lithium calcium silicate (Li$_2$CaSiO$_4$) (space group Pmn2$_1$, orthorhombic) by r2SCAN, for one domain at 0 K -> size of the longitudinal piezoelectric coefficient d along c 7.8 pC/N